Crystal & Space group & System & Theory & Formation enthalpy [eV] \\
\hline
InPm$_{2}$Te & Cmcm, no. 63 & neutral indium vacancy, In-rich & r²SCAN & 2.57 \\
lithium zirconium nitride & P$\bar{3}$m1, no. 164 & neutral nitrogen vacancy, N-rich & r²SCAN & 4.43 \\
Ag$_{8}$Al$_{4}$Tb & I4/mmm, no. 139 & neutral aluminum vacancy, Al-rich & r²SCAN & 1.24 \\
IrO$_{6}$Y$_{2}$ & P2$_{1}$/c, no. 14 & neutral oxygen vacancy, O-rich & r²SCAN & 2.50 \\
Na3MnO4 & Pmn21 & neutral Mn vacancy, Mn-rich & r2SCAN+U & 8.50 \\
AsIn$_{3}$Se$_{6}$ & P$\bar{1}$, no. 2 & neutral selenium vacancy, Se-rich & HSE06+D3 & 1.68 \\
NiRhSr$_{2}$ & R3m, no. 160 & neutral strontium vacancy, Sr-rich & r²SCAN & 2.57 \\
Au$_{2}$CdMg$_{3}$ & P$\bar{3}$m1, no. 164 & neutral magnesium vacancy, Mg-rich & r²SCAN & 1.24 \\
C$_{4}$HfTi$_{3}$ & R$\bar{3}$m, no. 166 & neutral carbon vacancy, C-rich & r²SCAN & 0.76 \\
Ba3MgNb2O9 & P-3m1 & neutral Nb vacancy, Nb-rich & r²SCAN & 14.42 \\
Mg3Ga2Se6 & R3 & neutral Mg vacancy, Mg-rich & r2SCAN+rVV10 & 4.12 \\
Be$_{3}$Te$_{4}$Zn & R3m, no. 160 & neutral tellurium vacancy, Te-rich & r2SCAN+rVV10 & 2.36 \\
BaO$_{4}$Pb$_{3}$ & P$\bar{3}$m1, no. 164 & neutral oxygen vacancy, O-rich & r2SCAN+rVV10 & 3.09 \\
Zn2VN3 & Cmc21 & neutral Zn vacancy, Zn-rich & r²SCAN & 4.77 \\
AsBiS$_{3}$ & Pna2$_{1}$, no. 33 & neutral sulfur vacancy, S-rich & r²SCAN & 1.05 \\
FeLaO$_{6}$SnSr & Pc, no. 7 & neutral oxygen vacancy, O-rich & r2SCAN+U & 4.93 \\
Ag2HgSiSe3S & Cm & neutral Ag vacancy, Ag-rich & r²SCAN & 0.44 \\
platinum(IV) selenide & R$\bar{3}$m, no. 166 & neutral selenium vacancy, Se-rich & r²SCAN & 2.11 \\
Cu$_{2}$In$_{2}$STe$_{3}$ & C2, no. 5 & neutral copper vacancy, Cu-rich & r2SCAN+rVV10 & 0.24 \\
Bi$_{2}$Sb$_{2}$Te$_{3}$ & R$\bar{3}$m, no. 166 & neutral tellurium vacancy, Te-rich & r2SCAN+rVV10 & 1.77 \\
BaPt & P6$_{3}$/mmc, no. 194 & neutral barium vacancy, Ba-rich & r²SCAN & 2.49 \\
Bi2O2Se & I4/mmm & neutral Bi vacancy, Bi-rich & r2SCAN+rVV10 & 4.08 \\
Heusler GeMnRu$_{2}$ & - & neutral manganese vacancy, Mn-rich & r²SCAN & 1.96 \\
Ba$_{2}$GeSe$_{2}$Te$_{2}$ & P2$_{1}$/m, no. 11 & neutral tellurium vacancy, Te-rich & r2SCAN+rVV10 & 1.31 \\
BaCu$_{2}$Pd$_{3}$ & P6/mmm, no. 191 & neutral barium vacancy, Ba-rich & GGA-PBEsol & 4.41 \\
C$_{4}$Nb$_{3}$Zr & R$\bar{3}$m, no. 166 & neutral carbon vacancy, C-rich & r²SCAN & 0.02 \\
Cu3AsSe3S & Cm & neutral Cu vacancy, Cu-rich & r²SCAN & 0.45 \\
C$_{3}$Ti$_{2}$V$_{2}$ & C2/m, no. 12 & neutral carbon vacancy, C-rich & r²SCAN & 2.08 \\
copper diphosphide & P2$_{1}$/c, no. 14 & neutral copper vacancy, Cu-rich & r²SCAN & 0.88 \\
Cu$_{3}$KSe$_{2}$ & C2/m, no. 12 & neutral copper vacancy, Cu-rich & r²SCAN & -0.18 \\
Ge$_{2}$N$_{2}$Sr$_{3}$ & P2$_{1}$/m, no. 11 & neutral nitrogen vacancy, N-rich & r²SCAN & 1.52 \\
Ag$_{8}$Al$_{4}$Sr & I4/mmm, no. 139 & neutral aluminum vacancy, Al-rich & r²SCAN & 1.17 \\